DFT results

tetragonal LaOBr (P4/nmm, tetragonal) by B3LYP (remark: it relaxed far from the starting structure) -> energy of formation -3.29 eV per atom
TmFeO3 (Pnma) by PBE+U -> static permittivity 29.4
modified-fluorite RuO2 by vdW-DF2 -> bulk modulus 239 GPa [measured: bulk modulus = 399 GPa (cubic Pa-3)]
zinc-blende GaP (F-43m) by RPBE -> isotropic shear modulus 49.8 GPa, isotropic Young's modulus 121 GPa, isotropic Poisson's ratio 0.216, elastic constant C11 119 GPa, elastic constant C12 47.2 GPa, elastic constant C13 47.2 GPa [measured: shear modulus = 56.5 GPa, Young's modulus = 140 GPa, Poisson's ratio = 0.31 (single crystal), C11 = 141.2 GPa (cubic ZnS structure), C12 = 62.5 GPa (cubic, single crystal)]